crystal, system, theory, remark, result
amorphous SiO2 slab bearing 1.4 free OH groups per square nanometer, "recoil ejection of H from the surface, PKA: outermost H with 1 H–O bond to the surface, E_PKA = 7.391 eV, direction: outward normal, cell: 1.45 nm², temperature: 0 K, one trajectory", r²SCAN molecular dynamics, a learned potential made the glass, displacement of H along the outward surface normal after 1.45 fs 0.54 angstrom; displacement of H along the outward surface normal after 3.06 fs 1.06 angstrom; displacement of H along the outward surface normal after 5.01 fs 1.52 angstrom; displacement of H along the outward surface normal after 8.22 fs 2.00 angstrom; displacement of H along the outward surface normal after 13.77 fs 2.51 angstrom
(10-10) face of β-Si3N4 with 4.5 × 10¹⁴ NH2/cm² and 4.5 × 10¹⁴ NH/cm², "recoil ejection of H from the surface, PKA: outermost H with 1 H–N bond to the surface, E_PKA = 5.526 eV, direction: outward normal, cell: 1.32 nm², temperature: 0 K, one trajectory", r²SCAN molecular dynamics, -, displacement of H along the outward surface normal after 1.73 fs 0.53 angstrom; displacement of H along the outward surface normal after 4 fs 1.03 angstrom; displacement of H along the outward surface normal after 8.28 fs 1.52 angstrom; displacement of H along the outward surface normal after 15.24 fs 2.00 angstrom; displacement of H along the outward surface normal after 22.51 fs 2.51 angstrom; displacement of H along the outward surface normal after 29.81 fs 3.02 angstrom